Calculated properties

r²SCAN gives tetragonal TiCrMn2 (P4/mmm) a 450 nm reflectance of 40 %, a 550 nm reflectance of 42 %, a 633 nm reflectance of 45 % and a 650 nm reflectance of 46 %.
r²SCAN gives monoclinic LaN2 (C2/c) a 450 nm reflectance of 23 %, a 550 nm reflectance of 34 %, a 633 nm reflectance of 52 % and a 650 nm reflectance of 56 %.
r²SCAN predicts that monoclinic YMgAu6 (C2/m) has a 450 nm reflectance of 54 %, a 550 nm reflectance of 65 %, a 633 nm reflectance of 73 % and a 650 nm reflectance of 74 %.
r²SCAN gives orthorhombic La5RuAg2 (Pbam) a 450 nm reflectance of 48 %, a 550 nm reflectance of 57 %, a 633 nm reflectance of 58 % and a 650 nm reflectance of 58 %.